RPBE//rev-vdW-DF2 predicts that the reaction Mo((CH3)3CN)2(N(CH3)2)2* → Mo((CH3)3CN)2(CH3NCH2)(N(CH3)2)* + H* on Mo(110) precovered with 9.1 CO per nm² (1.75 nm² cell) (remark: the reactant is unbound in this method, so this means little) has an activation barrier from the adsorbed reactant of 0.33 eV.
optB88-vdW//rev-vdW-DF2 predicts that Ir(CH2CHCH2)3* dissociation into Ir(CH2CHCH2)2* and CH2CHCH2* on Ir(211) with 7.7 preadsorbed NH per nm² (1.82 nm² cell) (remark: the same calculation in rev-vdW-DF2 missed its lab check on clean surfaces' barriers) has an activation barrier from the adsorbed reactant of 0.54 eV, an energy of the transition state relative to the gas-phase reactant of -1.18 eV and an energy of the transition state less that on the clean surface, both relative to the gas of 3.95 eV.
rev-vdW-DF2 predicts that the reaction Ti(N(CH3)2)2Cl2* → Ti(N(CH3)2)2Cl* + Cl* on Si-terminated C54-TiSi2(111) precovered with 7.3 CH3 per nm² (1.36 nm² cell) (remark: this method missed its lab check on clean surfaces' barriers; the surface itself rearranges; the layer rearranges into a lower form than its reference; an adsorbed state may be short-lived; the layer has a lower arrangement that the search missed; counts from the reactant's rearranged layer; the top may be too high, as its layer is in a higher form than the reactant's; may include a further rebuilding of the surface) has an activation barrier from the adsorbed reactant of 1.53 eV.
RPBE//rev-vdW-DF2 gives the reaction Hf(HN(CH3)2)(NH2)(Cp)* → Hf(NH2)(Cp)* + HN(CH3)2* on Hf/N-terminated HfN(100) (remark: the top lies below the separated reactants or products) an activation barrier from the adsorbed reactant of -0.09 eV.